Computed values

r2SCAN meta-GGA predicts that In8N7Sb [#8] (remark: doubtful: the k-mesh, or the interpolation on it, may be too coarse) has an average volume per atom of 17.4 Å^3/atom. PET-OMat-S (machine-learned potential) gives Mn2NiAuPb2 [#160] an average volume per atom of 20.7 Å^3/atom.